DFT results

We ran HSE06-D3//r2SCAN+rVV10 on H2S on the hydroxylated (001) facet of anatase-phase TiO2 carrying 4.7 terminal OH groups per nm² (coverage 0.78 × 10¹⁴ cm⁻², molecular state) (remark: not checked against measurements; the real surface's reconstruction is left out) and found that its adsorption energy (negative if bound) is -0.49 eV. We ran transition-state theory with Eckart tunneling on r2SCAN-D4//ωB97X-D3(BJ) on the gas-phase oxidative addition Ir(C2H4)(acac) + H2O → IrH(C2H4)(acac)(OH) (acac: acetylacetonate) (remark: the same calculation in ωB97M-V missed its lab check on rates; overstated, as the saddle lies below the reactants; may be far slower at low pressure) and found that its log10 of the rate constant in cm³ molecule⁻¹ s⁻¹ (100 °C, high-pressure limit) is -9.3, its log10 of the rate constant in cm³ molecule⁻¹ s⁻¹ (200 °C, high-pressure limit) is -9.2, its log10 of the rate constant in cm³ molecule⁻¹ s⁻¹ (300 °C, high-pressure limit) is -9.2 and its log10 of the rate constant in cm³ molecule⁻¹ s⁻¹ (400 °C, high-pressure limit) is -9.2.